{"compound": "4H-carborundum", "space_group": "P6₃mc", "system": "Cl_C–Va_C, on the hexagonal site of C and the hexagonal site of C, net spin 0 μB at charge +1 and 1 μB at charge 0", "method": "HSE06", "remark": "such values missed their lab check", "0 K emission peak width (FWHM) for capture of a VBM hole by the 0 charge state [eV]": 0.48}